Task: estimate the DFT-r2SCAN result for Pb3Sr5 [I4/mcm, #140] (temperature: 300, doping: 20).
Answer: Nv*K* for electrons (n = 10²⁰ cm⁻³, T = 300 K) 2.3, Nv*K* for holes (p = 10²⁰ cm⁻³, T = 300 K) 1.6 and two-signed thermopower at 300 K 2 μV K⁻¹